First-principles data

Al2O3 (R-3c), corundum-type structure, in shear on (01-12) along [01-1-1], other stresses relaxed / HSE06 on r2SCAN geometries (remark: the same calculation in r2SCAN missed its lab check) / τ_ideal (est. at r2SCAN γ_peak): 38.1 GPa
iridium (Ir) (Fm-3m, no. 225), (111)[11-2] shear superimposed on a constant hydrostatic tensile stress of 2 GPa, other stress components relaxed, stress and strain relative to the hydrostatic state / DFT (r2SCAN) (remark: not checked against measurements; in r2SCAN an instability sets in before the peak) / theoretical shear strength at the first true-stress peak: 19.7 GPa / engineering shear strain at peak shear stress: 15 %
AlN (P63mc), wurtzite structure, in shear on (11-22) along [-1-123], other stresses relaxed / RPBE (remark: the same calculation in r2SCAN missed its lab check) / theoretical shear strength at the first true-stress peak: 19.7 GPa
gallium(III) nitride (GaN) (P63mc, no. 186), hexagonal wurtzite, shear plane (11-22), shear direction [11-2-3], cell otherwise free to deform / DFT (PBEsol) (remark: the same calculation in r2SCAN missed its lab check) / theoretical shear strength at the first true-stress peak: 20.9 GPa